[r2SCAN] tetragonal Sc5Co4Pt (space group No. 123): permittivity at 633 nm (ε1) = 5.5, permittivity at 633 nm (ε2) = 16
[r2SCAN] Pt6AgSn (space group P4/mmm): permittivity at 633 nm (ε1) = -9.5, permittivity at 633 nm (ε2) = 27
[r2SCAN] tetragonal Au2Ge2Bi (space group No. 139): permittivity at 633 nm (ε1) = -17, permittivity at 633 nm (ε2) = 38
[r2SCAN] orthorhombic V3Ru7 (space group No. 71): permittivity at 633 nm (ε1) = -1.5, permittivity at 633 nm (ε2) = 56
[r2SCAN] orthorhombic TiPt2 (space group No. 63): permittivity at 633 nm (ε1) = 14, permittivity at 633 nm (ε2) = 22
[r2SCAN] trigonal VMoP2 (space group No. 164): permittivity at 633 nm (ε1) = 2.3, permittivity at 633 nm (ε2) = 23
[r2SCAN] CaMgPtGa2 (space group Imm2): permittivity at 633 nm (ε1) = -8.4, permittivity at 633 nm (ε2) = 16
[r2SCAN] tetragonal Sr2MgRh4Ga3 (space group No. 115): permittivity at 633 nm (ε1) = -5.6, permittivity at 633 nm (ε2) = 18
[r2SCAN] tetragonal Sc5Pd4Pt (space group No. 123): permittivity at 633 nm (ε1) = -5.3, permittivity at 633 nm (ε2) = 5.4
[r2SCAN] rhombohedral Cr2CAs (space group No. 166): permittivity at 633 nm (ε1) = 5.4, permittivity at 633 nm (ε2) = 31
[r2SCAN] hexagonal LaZr5 (space group No. 187): permittivity at 633 nm (ε1) = -9.8, permittivity at 633 nm (ε2) = 27
[r2SCAN] cubic SrCaZnGe (space group No. 216): permittivity at 633 nm (ε1) = -6.9, permittivity at 633 nm (ε2) = 17